Calculated properties

Within PBE+U, triclinic KMnPO4 in P-1 is found to have an atomic volume of 15.9 Å³/atom. Within GGA-PBE, CuPt-type GaSb0.5As0.5 is found to have an atomic volume of 26.9 Å³/atom. Within LAK, orthorhombic VWC2 in Pmm2 (lattice fixed to that of TaWC2) is found to have a N(E) within ~0.2 eV of E_F of 0.840 states/eV per atom and a Fermi-surface average of v_F of 2.471 10⁵ m/s. trigonal Ga2AlP3 in P3m1 (-1.2% uniaxial deformation along [1-100]) was studied in GW (G0W0 from PBE), where its theoretical electronic band gap equals 2.02 eV. cubic LuAg2In in Fm-3m was studied in PET-OMAD-S (machine-learned potential), where its formation energy per atom equals -0.32 eV/atom. Within r²SCAN, tetragonal Ba3In2O5Cl2 in I4/mmm is found to have a theoretical direct gap E_g,dir of 2.953 eV. Co2TiAl4 in Cm (-2.25% uniaxial strain along [001]) was studied in SCAN, where its N(E) within ~0.2 eV of E_F equals 0.564 states/eV per atom. Within MS2, cubic Fe3Pd in Pm-3m (remark: not the ground state; doubtful: the cells may be in different spin or electronic states, so their differences needn't come from the stated change) is found to have a net magnetization of 2.09 Bohr magnetons per atom. monoclinic ordered Hf0.5Ti0.5GeSi in C2 (-1.6% uniaxial deformation along [001]) was studied in SevenNet-0 (machine-learned potential), where its atomic volume equals 15.9 Å³/atom. Within r²SCAN, cubic Ag2LiScCl6 in Fm-3m is found to have a D_calc of 3.474 g/cm^3, a mean nearest-neighbour distance of 2.622 Å, a length of lattice vector a of 9.720 Å and an average Ag-site bond length (12 nearest neighbors) of 3.437 Å. tetragonal ordered AlAs0.5Sb0.5 in P-4m2 was studied in DFT-LDA, where its average electron effective mass equals 0.13 mₑ. rhombohedral HfNb2CrC4 in R3m was studied in r²SCAN, where its theoretical electronic band gap equals 0.00 eV. trigonal MgGeSe2 in P3m1 was studied in PET-MAD-S 1.6 (machine-learned potential), where its formation energy per atom equals -0.68 eV/atom. Within optB88-vdW, Sc3AlN4 in Cm is found to have a harmonic mean of the directional hole effective masses of 0.388 mₑ. Within r²SCAN+rVV10, monoclinic HfSiO4 in C2 (at 4 GPa) is found to have a harmonic mean of the directional hole effective masses of 2.922 mₑ. Within MS2, ScMn2AlC in P4/mmm (spins ferromagnetic) (remark: doubtful: it includes the strain energy of another functional's geometry) is found to have a formation energy per atom of -0.14 eV/atom.